r2SCAN run on tetragonal ZnAl2Se4 (zinc aluminum selenide) (space group I-4, tetragonal), (110) slab, outermost layer a half-occupied layer of AlSe2, subsurface ZnAlSe2 finished: mean surface energy = 0.65 J/m², filled surface states above valence top = 0.99 eV, mean tensile surface stress averaged over directions = 0.1 N/m
r2SCAN with HSE06 band edges run on orthorhombic Ti3GeO8 (space group C222, orthorhombic), point defect Sm_Ti, site 4k at 0.25 0.25 0.75, in the growth that favours it most finished: formation energy with Fermi level in mid gap = 3.07 eV